We ran DFT-PBEsol on anatase TiO2 ((100) film at -0.5% biaxial strain, space group Imma, the ideal anatase cell's axes) (remark: not checked against measurements) and found that its lattice constant a is 3.786 Å, its lattice constant b is 3.751 Å, its lattice constant c is 9.505 Å and its volume per formula unit is 33.74 Å³.
When wurtzite Ga0.75Sc0.25N with La on 16.7% of the cation sites (stress-free, one quasi-random Ga28Sc12La8N48 cell) is calculated with r2SCAN+rVV10 (remark: not checked against measurements), the lattice constant a is 3.411 Å and the lattice constant c is 5.321 Å.
When Mg-Zr co-doped h-BN-like GaN (8.33% Mg, 8.33% Zr of cation sites), constrained to be planar (relaxed lattice parameters and positions (zero stress), one Ga$_{40}$Mg$_{4}$Zr$_{4}$N$_{48}$ SQS, no configurational averaging) is calculated with DFT-PBEsol (remark: not checked against measurements), the lattice constant a is 3.369 Å and the lattice constant c is 4.668 Å.
We ran r2SCAN+rVV10 on AlN:O in the held-flat layered hexagonal structure, O on 6.25% of anion sites, compensating cation vacancies on 2.08% of cation sites (no external stress, supercell composition Al$_{47}$N$_{45}$O$_{3}$) (remark: not checked against measurements) and found that its lattice constant a is 3.289 Å and its lattice constant c is 4.121 Å.
When a (110) superlattice of rock-salt SrO and BaO (3 and 1 cation planes in turn, stress-free, space group Pmmm, pseudocubic axes a ≤ b) is calculated with r2SCAN+rVV10 (remark: not checked against measurements), the lattice constant a is 5.243 Å, the lattice constant b is 5.243 Å, the lattice constant c is 5.249 Å, the volume per formula unit is 36.07 Å³ and the largest deviation of a cell angle from 90° is 0.4 degrees.
We ran DFT (LDA) on zinc blende GaN with Mg on 12.5% of the cation sites and Hf on 12.5% of the cation sites (stress-free, one quasi-random Ga36Mg6Hf6N48 cell) (remark: not checked against measurements) and found that its lattice constant a is 4.535 Å.
We ran DFT-PBEsol on polar Pca2₁ Hf$_{0.5}$Zr$_{0.5}$O$_{2}$ containing Ba on 3.12% of cation sites together with compensating O-site vacancies on 1.56% of O sites ((001) film, 0% biaxial strain, one Zr$_{16}$Hf$_{15}$BaO$_{63}$ SQS) (remark: not checked against measurements) and found that its lattice constant a is 5.262 Å, its lattice constant b is 5.037 Å and its lattice constant c is 5.084 Å.
We ran DFT (LDA) on perovskite NaTaO3 ((001) film at +3% biaxial strain, space group Cc, pseudocubic axes a ≤ b) (remark: not checked against measurements) and found that its lattice constant a is 3.962 Å, its lattice constant b is 3.962 Å, its lattice constant c is 3.809 Å, its volume per formula unit is 59.80 Å³ and its mean bond angle at the anions that join octahedra is 159.6 degrees.
When rutile-phase TiO$_{2}$ ((111) thin film strained to match RhO$_{2}$ in plane, space group C2/m, a ≤ b in the ideal rutile setting) is calculated with DFT-PBEsol (remark: not checked against measurements; its symmetry isn't settled), the lattice constant a is 4.537 Å, the lattice constant b is 4.537 Å, the lattice constant c is 2.970 Å, the volume per formula unit is 30.55 Å³ and the largest deviation of a cell angle from 90° is 1.7 degrees.
We ran r2SCAN+rVV10 on wurtzite AlN with Sr on 8.33% of the cation sites and Ge on 8.33% of the cation sites (stress-free, one quasi-random Al40Sr4Ge4N48 cell) (remark: not checked against measurements) and found that its lattice constant a is 3.171 Å and its lattice constant c is 5.100 Å.
We ran r2SCAN+rVV10 on polar Pca2₁ ZrO$_{2}$ containing Pb on 6.25% of cation sites together with compensating O-site vacancies on 3.12% of O sites (relaxed lattice parameters and positions (zero stress), one Zr$_{30}$Pb$_{2}$O$_{62}$ SQS, no configurational averaging) (remark: not checked against measurements) and found that its lattice constant a is 5.302 Å, its lattice constant b is 5.050 Å and its lattice constant c is 5.119 Å.
We ran DFT-r2SCAN on zincblende GaN with 16.7% In cation substitution (relaxed lattice parameters and positions (zero stress), one Ga$_{40}$In$_{8}$N$_{48}$ SQS, no configurational averaging) (remark: not checked against measurements) and found that its lattice constant a is 4.580 Å.
When rock salt Al0.67Sc0.33N with La on 16.7% of the cation sites (stress-free, one quasi-random Al24Sc16La8N48 cell) is calculated with DFT (LDA) (remark: not checked against measurements), the lattice constant a is 4.450 Å.
We ran DFT-r2SCAN on Pca2₁ ZrO$_{2}$ with 6.25% Ti on the cation sites ((111) film, +1% biaxial strain, one Zr$_{30}$Ti$_{2}$O$_{64}$ SQS) (remark: not checked against measurements) and found that its lattice constant a is 5.323 Å, its lattice constant b is 5.067 Å and its lattice constant c is 5.094 Å.
When Zr-doped wurtzite AlN with Zr on 18.8% of cation sites and charge-compensating vacancies on 6.25% of cation sites (relaxed lattice parameters and positions (zero stress), one Al$_{36}$Zr$_{9}$N$_{48}$ SQS, no configurational averaging) is calculated with r2SCAN+rVV10 (remark: not checked against measurements), the lattice constant a is 3.221 Å and the lattice constant c is 4.964 Å.
We ran r2SCAN+rVV10 on anatase TiO$_{2}$ co-doped with 1 Nd substituting for Ti and 1 interstitial H per 8 formula units (energetically preferred among sampled configurations, mechanically free, P1 structure, axes a ≤ b of the anatase parent cell) (remark: not checked against measurements) and found that its lattice constant a is 3.747 Å, its lattice constant b is 3.748 Å, its lattice constant c is 10.395 Å, its volume per formula unit is 36.47 Å³ and its largest deviation of a cell angle from 90° is 2.0 degrees.
We ran r2SCAN+rVV10 on a perovskite SrTiO$_{3}$ supercell of 8 formula units with 1 Ti replaced by Sc and 1 H added interstitially (zero-stress geometry in P1, lowest-energy atomic arrangement found, axes chosen so that a$_{pc}$ ≤ b$_{pc}$ ≤ c$_{pc}$) (remark: not checked against measurements) and found that its lattice constant a is 3.894 Å, its lattice constant b is 3.926 Å, its lattice constant c is 3.967 Å, its volume per formula unit is 60.65 Å³, its mean bond angle at the anions that join octahedra is 169.8 degrees and its largest deviation of a cell angle from 90° is 0.1 degrees.
We ran DFT (LDA) on wurtzite GaN with substitutional Be on 6.25% of cations, charge-compensated by N vacancies on 2.08% of the N sublattice (relaxed lattice parameters and positions (zero stress), one Ga$_{45}$Be$_{3}$N$_{47}$ SQS, no configurational averaging) (remark: not checked against measurements) and found that its lattice constant a is 3.138 Å and its lattice constant c is 5.127 Å.
When zincblende ZnO with 50% Be cation substitution (relaxed lattice parameters and positions (zero stress), one Zn$_{24}$Be$_{24}$O$_{48}$ SQS, no configurational averaging) is calculated with DFT (LDA) (remark: not checked against measurements), the lattice constant a is 4.120 Å.
We ran r2SCAN+rVV10 on Ge-doped layered hexagonal Al$_{0.75}$Sc$_{0.25}$N with charge-compensating cation vacancies (Ge on 12.5%, vacancies on 4.17% of cation sites), layers held flat (relaxed lattice parameters and positions (zero stress), one Al$_{28}$Sc$_{12}$Ge$_{6}$N$_{48}$ SQS, no configurational averaging) (remark: not checked against measurements) and found that its lattice constant a is 3.400 Å and its lattice constant c is 4.297 Å.
Experiment gives RhGa (Pm-3m) a = 3.01 Å (CsCl type). When B2 RhGa in Pm-3m is calculated with DFT-PBEsol, the lattice constant a is 2.995 Å.
We ran r2SCAN+rVV10 on wurtzite AlN containing 16.7 at.% indium relative to total cations ((0001) film, 0% biaxial strain, one Al$_{40}$In$_{8}$N$_{48}$ SQS) (remark: not checked against measurements) and found that its lattice constant a is 3.172 Å and its lattice constant c is 5.101 Å.
Experimentally, Cu2InTi (Fm-3m) has a = 6.222 Å (Cu2MnAl type). We ran DFT-r2SCAN on Heusler Cu$_{2}$InTi in Fm$\bar{3}$m and found that its lattice constant a is 6.199 Å.
When NTi (Fm-3m) at ambient pressure is measured, a = 4.244 Å. When NTi in Fm$\bar{3}$m (at a constant hydrostatic pressure of 4 GPa) is calculated with DFT-r2SCAN, the lattice constant a is 4.213 Å.